{"compound": "monoclinic KCaYSe3", "space_group": "P21/m", "method": "r2SCAN+rVV10", "remark": "the crystal is unstable", "energy to give off solid Se [eV per atom]": 4.02}
{"compound": "hexagonal LiBa4AsSe3", "space_group": "P63/mmc", "method": "r²SCAN", "energy to give off solid Se [eV per atom]": 4.77, "mass that the first step gives off as Se [%]": 27.3}
{"compound": "trigonal AgGaP2Se6", "space_group": "P-31c", "method": "r2SCAN+D4", "energy to give off solid Se [eV per atom]": 0.16}
{"compound": "NaTaSe2", "space_group": "P63/mmc", "method": "r2SCAN+rVV10", "remark": "the crystal is unstable", "energy to give off solid Se [eV per atom]": 1.66}